Task: estimate the r2SCAN+U result for RbKMn₂F₆ in Fm3̄m, cubic.
Answer: formation enthalpy -3.04 eV/atom

Q: What does r2SCAN give for RbScO₂ in P6₃/mmc, hexagonal?
A: The formation enthalpy is -2.94 eV/atom.